DFT results

With RPBE//r2SCAN+rVV10, we obtain for the removal of one surface atom as Ru(g) on initially bare Ru(10-10), after adsorbing 8.7 F per nm² (0.92 nm² cell) (remark: not checked against measurements; an upper bound; its electronic state is in doubt; r2SCAN+rVV10's magnetism here may be an artefact) a minimum removal energy over the sites sampled, any ligands coming from the surface of 6.29 eV.